Calculations on a vacancy–Ti defect pair (Va<sub>O</sub>–Ti<sub>Hf</sub>) in hafnon (HfSiO<sub>4</sub>) (charge +1, spin 1/2, about Cs symmetry, nucleus: Si with 4 O at 1.62 to 1.63 Å, 3.46 Å from the atom with the most spin) with DFT-HSE06 (remark: the isotropic part lacks core polarization) yield a ²⁹Si a<sub>iso</sub> of -5.56 MHz and an axial spin-dipolar term b of the ²⁹Si A-tensor (A∥ = a<sub>iso</sub> + 2b) of -0.68 MHz.

Calculations on the etch step (*O)SiF3 + CH3F(g) → *OCH3 + SiF4(g) (CH3F breaking the last Si-O back bond; once the site has reacted with 1 HF) on α-quartz SiO2(0001) with 9.7 F per nm² (1.44 nm² cell) with rev-vdW-DF2//r2SCAN+rVV10 (remark: r2SCAN+rVV10 missed its lab check on barriers; a barrierless path may exist; a higher saddle may lie on the way; other bonds change too; the saddle covers only a later part of the step; the saddle covers only part of the step) yield a reverse barrier height measured from the adsorbed product state of 3.31 eV.

With PBEsol on HSE06 geometries, we obtain for La replacing Zr (La<sub>Zr</sub>) in ZrSiO<sub>4</sub> [I4<sub>1</sub>/amd, no. 141] (charge 0, spin 1/2, about C1 symmetry, nucleus: Si with 4 O at 1.61 to 1.66 Å, 2.86 Å from the atom with the most spin) (remark: the defect's images may have set the spin's place; the isotropic part lacks core polarization) a ²⁹Si a<sub>iso</sub> of 11.0 MHz and an axial spin-dipolar term b of the ²⁹Si A-tensor (A∥ = a<sub>iso</sub> + 2b) of -0.46 MHz.

Calculations on MoCl<sub>5</sub>* + Al* → MoCl<sub>4</sub>* + AlCl* on Mo(110) predosed to 14.3 Al per nm² (A = 1.12 nm²) with harmonic transition-state theory on RPBE//rev-vdW-DF2 (remark: it may split as it lands; a lower path, on which other bonds change too, may exist; may be too fast, as any rise to the separated fragments isn't counted) yield a log10 k<sub>fwd</sub> (s⁻¹ per site, unit coverages) at 200 °C of 5.4, a log10 k<sub>fwd</sub> (s⁻¹ per site, unit coverages) at 300 °C of 6.8 and a log10 k<sub>fwd</sub> (s⁻¹ per site, unit coverages) at 400 °C of 7.8.

With RPBE//rev-vdW-DF2, we obtain for the reaction Hf(MeCp)(NH3)* → Hf(NH3)* + (MeCp)* on Hf/N-terminated HfN(100) (remark: the saddle has no imaginary mode on a rigid slab; DFT didn't follow the whole path) an activation barrier relative to the adsorbed reactant of 1.44 eV.

With DFT-r2SCAN, we obtain for Mg replacing Ge (Mg<sub>Ge</sub>) in alpha-quartz GeO<sub>2</sub> (M<sub>tot</sub> = 1 μ_B at q = +1, M<sub>tot</sub> = 0 μ_B at q = 0) (remark: it has rearranged away from the named sites; the same atoms are lower as another defect) a total mass-weighted distortion ΔQ (+1/0) of 2.79 amu^½ Å and a largest atomic displacement between the +1 and 0 charge states of 0.26 angstrom.

With RPBE on r2SCAN+rVV10 geometries, we obtain for one Sc atom on free-standing monolayer 1T-TiS2 with two S vacancies, one in each face and as close as they can be (remark: not checked against measurements; the empty opening is metastable; assumes that the spin changes freely; at its deepest site the atom has taken the place of one Ti, which it pushed off) a penetration barrier through the sheet from the most stable site of 1.37 eV.

With DFT-HSE06, we obtain for a C–Cl defect pair (C<sub>i</sub>–Cl<sub>C</sub>) in 4H-SiC (hexagonal C site, spin moment 0 μB in charge state +1 and 1 μB in charge state 0, metastable in charge state +1) (remark: it has rearranged away from the named sites; such barriers missed their lab check, and real ones can be far lower) a Marcus barrier height for electron trapping at the defect with charge +1 of 0.05 eV, a classical hole-capture energy barrier from the crossing of the configuration-coordinate curves, initial charge 0 of 2.48 eV and a Marcus activation energy for hole capture by the defect in charge state 0 of 1.80 eV.